| Compound | Space group | System | Method | Remark | Result |
|---|---|---|---|---|---|
| polar orthorhombic (Pca21) Hf0.5Zr0.5O2 with La on 12.5% of the cation sites and compensating vacancies on 3.12% of the O sites | - | (001) film at +2% biaxial strain, one quasi-random Hf14Zr14La4O62 cell | r²SCAN+rVV10 | not checked against measurements; the polar phase is strongly distorted | one third of the trace of the static dielectric tensor at fixed strain 28.4; clamped out-of-plane dielectric constant of the film (static) 31.9; direction-averaged optical permittivity 4.78; clamped static relative permittivity along a (long axis) 23.6; clamped static relative permittivity along b 29.7; ε_c at fixed strain (static, polar axis) 31.9 |
| HfAl2O5 with an amorphous structure | - | one He atom, TS at one cell's bottleneck, 4 Al/2 Hf/6 O ring, center 1.55 Å from nearest undisplaced glass atom, min. contact He–O 2.06 Å | r²SCAN+rVV10 | a learned potential made the glass | highest harmonic vibrational wavenumber of the guest in the rigid glass 740 cm⁻¹; 2nd highest harmonic eigenfrequency of the guest with the glass immobilised 290 cm⁻¹ |
| adlayer of Cp on Al-terminated Al3Ti(110) | - | 1.87 nm² of surface per periodic cell | r²SCAN+rVV10//rev-vdW-DF2 | not checked against measurements | ΔE_f per adsorbate at 0.5 nm^-2 vs. CH4(g) and H2(g), mean 5.94 eV; ΔE_f per adsorbate at 1.1 nm^-2 vs. CH4(g) and H2(g), mean 5.95 eV; ΔE_f per adsorbate at 1.6 nm^-2 vs. CH4(g) and H2(g), mean 5.96 eV; ΔE_f per adsorbate at 2.1 nm^-2 vs. CH4(g) and H2(g), mean 5.97 eV; ΔE_f per adsorbate at 2.7 nm^-2 vs. CH4(g) and H2(g), mean 6.04 eV; ΔE_f per adsorbate at 3.2 nm^-2 vs. CH4(g) and H2(g), mean 6.12 eV |
| HfSi(210) surface | Pnma, no. 62 | outer planes as cut: Si2/Hf2/Hf2/Si2 at depths of 0.0/0.2/0.7/0.8 Å, axes: 6.9 × 3.8 × 5.2 Å | r²SCAN+rVV10//rev-vdW-DF2 | not checked against measurements | surface energy γ 1.85 J/m2 |